BaCaAg2As2 in P-3m1 by r²SCAN+rVV10 -> VB1–VB2 splitting 0.00 eV
Nb₄Na₂O₁₁ in R3̄c, rhombohedral by r2SCAN -> VB1–VB2 splitting 0.00 eV
SnZnAsP in I2₁2₁2₁, orthorhombic by r2SCAN -> VB1–VB2 splitting 0.00 eV
Hg3Sb2Br2 in P-1 by r²SCAN+rVV10 -> VB1–VB2 splitting 1.20 eV